Q: What does r²SCAN give for carbon replacing nitrogen (CN) (site 4 of 7) in ScGa3Al3N7 (R3m) (14.3% C-doped)?
A: The unit-cell edge length a is 2.964 Å, the c lattice constant is 51.67 Å, the mean dopant–neighbour distance over the 6 closest atoms is 2.205 Å and the volume change per atom is 1.942 %.

Task: estimate the r²SCAN result for nitrogen replacing oxygen (NO) (5-fold site) in SrTiO3 (Imma) (4.17% N-doped).
Answer: unit-cell edge length a 5.524 Å, b-axis length 7.833 Å, c lattice constant 5.555 Å, mean dopant–neighbour distance over the 2 closest atoms 1.988 Å and volume change per atom 0.838 %

Task: estimate the r²SCAN result for Te substituting for P in SnPS3 (P21/c) (1 in 8) (remark: doubtful: the cells may differ in a second way, such as a distortion that only some of them made, so their differences needn't come from the stated change).
Answer: unit-cell edge length a 6.711 Å, b-axis length 7.760 Å, c lattice constant 11.82 Å and volume change per atom 5.773 %

Q: What does PBEsol give for niobium replacing zirconium (NbZr) in Zr2PtGa2 (P4/mbm) (1 out of 12)?
A: The unit-cell edge length a is 6.473 Å, the c lattice constant is 4.132 Å, the mean dopant–neighbour distance over the 15 closest atoms is 3.064 Å and the volume change per atom is -0.741 %.

Task: estimate the HSE06 result for antimony replacing selenium (SbSe) (site 1 of 2) in MgGaAlSe2Te2 (P1) (1 out of 10).
Answer: unit-cell edge length a 6.005 Å, b-axis length 6.083 Å, c lattice constant 7.013 Å, mean dopant–neighbour distance over the 3 closest atoms 2.678 Å and volume change per atom 1.466 %

Q: What does r²SCAN give for tantalum replacing zirconium (TaZr) in Hf2Zr2Al3 (P6/mmm) (1 out of 12)?
A: The unit-cell edge length a is 5.365 Å, the c lattice constant is 5.409 Å, the mean dopant–neighbour distance over the 15 closest atoms is 3.179 Å and the volume change per atom is -0.722 %.

Task: estimate the rVV10 result for Sb6S2Se2Te5 (P-1).
Answer: unit-cell edge length a 4.238 Å, b-axis length 10.45 Å and c lattice constant 11.17 Å

Task: estimate the r²SCAN result for Pt9Sn2Bi (P4/mmm).
Answer: unit-cell edge length a 4.070 Å and c lattice constant 12.14 Å

Task: estimate the r²SCAN result for scandium replacing titanium (ScTi) in MgTiCu4In2 (P4/mmm) (1 out of 4).
Answer: unit-cell edge length a 4.443 Å, c lattice constant 6.255 Å, mean dopant–neighbour distance over the 8 closest atoms 2.745 Å and volume change per atom 1.109 %

Task: estimate the HSE06 result for Al2AsSb (P3m1).
Answer: unit-cell edge length a 4.180 Å, c lattice constant 13.77 Å, crystallographic density Dx 3.994 g/cc, average distance from each atom to its closest neighbor 2.532 Å and minimum interatomic distance 2.474 Å

Task: estimate the r²SCAN result for tin replacing silicon (SnSi) (next to 1 C) in GeSi6C (Amm2) (1 out of 24).
Answer: unit-cell edge length a 3.691 Å, b-axis length 7.458 Å, c lattice constant 10.51 Å, average distance from the dopant site to its nearest neighbor 2.259 Å and volume change per atom 2.111 %

Q: What does r²SCAN give for bismuth replacing antimony (BiSb) in Mg2RhCoSb2 (C2/c) (1 out of 8)?
A: The unit-cell edge length a is 8.587 Å, the b-axis length is 12.43 Å, the c lattice constant is 6.034 Å, the mean dopant–neighbour distance over the 10 closest atoms is 2.958 Å and the volume change per atom is 0.854 %.

Q: What does r²SCAN give for iodine replacing selenium (ISe) (site 1 of 3) in ordered Cd0.25Hg0.75Se (Pmn21) (1 out of 16)?
A: The unit-cell edge length a is 8.819 Å, the b-axis length is 7.674 Å, the c lattice constant is 7.144 Å, the mean dopant–neighbour distance over the 4 closest atoms is 3.123 Å and the volume change per atom is 2.688 %.

Q: What does r²SCAN give for ordered Sn0.125Si0.375Ge0.5 (Fmm2)?
A: The unit-cell edge length a is 8.051 Å, the b-axis length is 16.07 Å and the c lattice constant is 11.34 Å.

Task: estimate the r²SCAN result for tin replacing niobium (SnNb) in NbAu2 (P6/mmm) (1 out of 9).
Answer: unit-cell edge length a 4.689 Å, c lattice constant 2.756 Å, mean dopant–neighbour distance over the 14 closest atoms 3.030 Å and volume change per atom 1.663 %

Q: What does r²SCAN give for CaLaNiCu (Amm2)?
A: The unit-cell edge length a is 4.120 Å, the b-axis length is 4.012 Å, the c lattice constant is 11.25 Å, the crystallographic density Dx is 5.380 g/cc, the average distance from each atom to its closest neighbor is 2.756 Å and the minimum interatomic distance is 2.521 Å.